## YNbSe4 in C2/c, +1.5% biaxial strain in the (100) plane
DFT (r2SCAN) results
length of lattice vector a: 8.148 Å
unit-cell parameter b: 14.36 Å
lattice constant c: 6.536 Å
crystal density: 5.434 g/cm³
average nearest-neighbor distance: 2.582 Å
shortest Se–neighbor distance in the first coordination shell: 2.449 Å